Calculated properties

* indium-doped HfO2 in the polar Pca2_1 phase, In on 6.25% of cation sites with compensating V_O on 1.56% of O sites, one Hf30In2O63 quasi-random supercell as a single-domain (111) film, equibiaxial strain of +2%, Voigt axes set with 1 on the long axis and 3 on the polarization vector counted from the fluorite structure: r2SCAN+rVV10 (remark: not checked against measurements) piezoelectric coefficient e33 -1.30 C/m2, piezoelectric coefficient e31 -2.28 C/m2, piezoelectric coefficient e32 -1.50 C/m2, piezoelectric coefficient e15 -0.34 C/m2, piezoelectric coefficient e24 0.56 C/m2
* (C, O)-codoped wurtzite Al0.67Sc0.33N (2.08% and 2.08% of anion sites, respectively), stress-free, Al32Sc16CN46O SQS supercell, one configuration, monodomain: r2SCAN+rVV10 (remark: not checked against measurements) piezoelectric coefficient e33 2.53 C/m2, piezoelectric coefficient e31 -0.75 C/m2, piezoelectric coefficient e15 -0.24 C/m2, effective thin-film piezoelectric coefficient e31,f -2.34 C/m2
* polar orthorhombic (Pca21) Hf0.5Zr0.5O2 with La on 6.25% of the cation sites, compensating vacancies on 1.56% of the O sites and uncompensated vacancies on 1.56% of the O sites, stress-free, one quasi-random Hf15Zr15La2O62 cell, single domain, axis 1 the long one and 3 along the polarization as counted from fluorite: DFT (PBEsol) (remark: not checked against measurements; the gap is narrow, which makes responses unsure) piezoelectric coefficient e33 -1.60 C/m2, piezoelectric coefficient e31 -1.46 C/m2, piezoelectric coefficient e32 -1.66 C/m2, piezoelectric coefficient e15 -0.27 C/m2, piezoelectric coefficient e24 0.64 C/m2
* polar orthorhombic (Pca21) Hf0.5Zr0.5O2 with Sr on 6.25% of the cation sites and compensating vacancies on 3.12% of the O sites, stress-free, one quasi-random Hf15Zr15Sr2O62 cell, single domain, axis 1 the long one and 3 along the polarization as counted from fluorite: DFT (PBEsol) (remark: not checked against measurements) piezoelectric coefficient e33 -1.36 C/m2, piezoelectric coefficient e31 -1.15 C/m2, piezoelectric coefficient e32 -1.73 C/m2, piezoelectric coefficient e15 -0.27 C/m2, piezoelectric coefficient e24 0.57 C/m2
* Pca2_1 HfO2:Si with 3.12% Si on the cation sublattice and 1.56% uncompensated O vacancies on the O sublattice, σ = 0, Hf31SiO63 SQS (one configuration), monodomain, direction 1 = longest axis, direction 3 = +P defined from the fluorite structure: r2SCAN+rVV10 (remark: not checked against measurements) piezoelectric coefficient e33 -1.51 C/m2, piezoelectric coefficient e31 -1.52 C/m2, piezoelectric coefficient e32 -1.26 C/m2, piezoelectric coefficient e15 -0.27 C/m2, piezoelectric coefficient e24 0.80 C/m2
* wurtzite AlN with Ca on 16.7% of the cation sites and Hf on 16.7% of the cation sites, (0001) film at 0% biaxial strain, one quasi-random Al32Ca8Hf8N48 cell, single domain: DFT (LDA) (remark: not checked against measurements) piezoelectric coefficient e33 2.00 C/m2, piezoelectric coefficient e31 -0.75 C/m2, piezoelectric coefficient e15 -0.35 C/m2, effective thin-film piezoelectric coefficient e31,f -1.91 C/m2
* lanthanum-doped wurtzite AlN (16.7% of cation sites), (0001) film, ε_xx = ε_yy = -3%, single SQS cell (Al40La8N48), single ferroelectric domain: DFT (LDA) (remark: not checked against measurements) piezoelectric coefficient e33 0.97 C/m2, piezoelectric coefficient e31 -0.79 C/m2, piezoelectric coefficient e15 -0.87 C/m2, effective thin-film piezoelectric coefficient e31,f -1.12 C/m2
* gadolinium-doped wurtzite Al0.75Sc0.25N (2.08% of cation sites), stress-free, Al35Sc12GdN48 SQS supercell, one configuration, monodomain: r2SCAN+rVV10 (remark: not checked against measurements) piezoelectric coefficient e33 2.21 C/m2, piezoelectric coefficient e31 -0.70 C/m2, piezoelectric coefficient e15 -0.30 C/m2, effective thin-film piezoelectric coefficient e31,f -1.85 C/m2
* polar orthorhombic (Pca21) HfO2 with Mg on 3.12% of the cation sites and compensating vacancies on 1.56% of the O sites, (111) film at -1% biaxial strain, one quasi-random Hf31MgO63 cell, single domain, axis 1 the long one and 3 along the polarization as counted from fluorite: DFT (PBEsol) (remark: not checked against measurements) piezoelectric coefficient e33 -1.35 C/m2, piezoelectric coefficient e31 -1.23 C/m2, piezoelectric coefficient e32 -1.36 C/m2, piezoelectric coefficient e15 -0.18 C/m2, piezoelectric coefficient e24 0.66 C/m2
* wz-ZnO alloyed with Se at an anion fraction of 8.33%, Zn48O44Se4 supercell, zero stress, monodomain: DFT (PBEsol) (remark: not checked against measurements) piezoelectric coefficient e33 1.22 C/m2, piezoelectric coefficient e31 -0.56 C/m2, piezoelectric coefficient e15 -0.45 C/m2, effective thin-film piezoelectric coefficient e31,f -1.15 C/m2
* AlN in the B4 (wurtzite) structure, monodomain (0001) layer at a biaxial strain of -1%: DFT (LDA) (remark: not checked against measurements) piezoelectric coefficient e33 1.46 C/m2, piezoelectric coefficient e31 -0.72 C/m2, piezoelectric coefficient e15 -0.43 C/m2, effective thin-film piezoelectric coefficient e31,f -1.14 C/m2
* ZrO2 (Pca2₁) doped with Ge at 6.25% of the cation sublattice, one Zr30Ge2O64 quasi-random supercell as a single-domain (001) film, equibiaxial strain of 0%, Voigt axes set with 1 on the long axis and 3 on the polarization vector counted from the fluorite structure: DFT (PBEsol) (remark: not checked against measurements) piezoelectric coefficient e33 -1.76 C/m2, piezoelectric coefficient e31 -2.17 C/m2, piezoelectric coefficient e32 -2.07 C/m2, piezoelectric coefficient e15 -0.36 C/m2, piezoelectric coefficient e24 0.94 C/m2